Computed values

| crystal | space group | case | method | result |
|---|---|---|---|---|
| TiSn3O8 | Pc | start: r²SCAN, carriers: electrons | G0W0 from r²SCAN, with spin-orbit coupling where it matters, at 300 K | G0W0 electron density-of-states effective mass 0.49 m₀ |
| HfPd₂S₆ | P3̄m1, no. 164 | start: r²SCAN, carriers: electrons | G0W0 from r²SCAN, with spin-orbit coupling where it matters, at 300 K | G0W0 electron density-of-states effective mass 3.09 m₀ |
| InScS₂ | R3̄m, no. 166 | - | G0W0 from r²SCAN, with spin-orbit coupling where it matters, at 300 K | G0W0 electron density-of-states effective mass 1.61 m₀ |
| NbTaK₂O₆ | R3m, no. 160 | - | G0W0 from r²SCAN, with spin-orbit coupling where it matters, at 300 K | G0W0 electron density-of-states effective mass 1.18 m₀ |
| AgTaO3 | R-3c | - | G0W0 from r²SCAN, with spin-orbit coupling where it matters, at 300 K | G0W0 electron density-of-states effective mass 1.80 m₀ |
| W₂RuTe₄ | P1̄, no. 2 | start: r²SCAN, carriers: electrons | G0W0 from r²SCAN, with spin-orbit coupling where it matters, at 300 K | G0W0 electron density-of-states effective mass 1.47 m₀ |
| CsBC₅ | P6̄m2, no. 187 | - | G0W0 from r²SCAN, with spin-orbit coupling where it matters, at 300 K | G0W0 electron density-of-states effective mass 0.49 m₀ |
| HfPd₂Se₂S₄ | P3̄m1, no. 164 | start: r²SCAN, carriers: electrons | G0W0 from r²SCAN, with spin-orbit coupling where it matters, at 300 K | G0W0 electron density-of-states effective mass 3.72 m₀ |
| Sb₄TeS₅ | Pmn2₁, no. 31 | start: r²SCAN, carriers: electrons | G0W0 from r²SCAN, with spin-orbit coupling where it matters, at 300 K | G0W0 electron density-of-states effective mass 1.32 m₀ |
| WTeSe | P63mc | - | G0W0 from r²SCAN, with spin-orbit coupling where it matters, at 300 K | G0W0 electron density-of-states effective mass 1.31 m₀ |
| ScSbS₃ | P2₁/m, no. 11 | - | G0W0 from r²SCAN, with spin-orbit coupling where it matters, at 300 K | G0W0 electron density-of-states effective mass 1.12 m₀ |
| BeSi₅C₄N₂ | P4̄m2, no. 115 | start: r²SCAN, carriers: electrons | G0W0 from r²SCAN, with spin-orbit coupling where it matters, at 300 K | G0W0 electron density-of-states effective mass 0.69 m₀ |
| YWB4 | Pbam | start: r²SCAN, carriers: electrons | G0W0 from r²SCAN, with spin-orbit coupling where it matters, at 300 K | G0W0 electron density-of-states effective mass 1.53 m₀ |
| Ga₂GeSe | I4̄2d, no. 122 | - | G0W0 from r²SCAN, with spin-orbit coupling where it matters, at 300 K | G0W0 electron density-of-states effective mass 0.06 m₀ |
| CdPbCs₂Br₃Cl₃ | R3, no. 146 | start: r²SCAN, carriers: both | G0W0 from r²SCAN, with spin-orbit coupling where it matters, at 300 K | G0W0 electron density-of-states effective mass 0.86 m₀; m*_DOS (holes, G0W0) 1.63 m₀ |
| wolframite-type TaGaO₄ | - | - | G0W0 from r²SCAN, with spin-orbit coupling where it matters, at 300 K | G0W0 electron density-of-states effective mass 1.60 m₀ |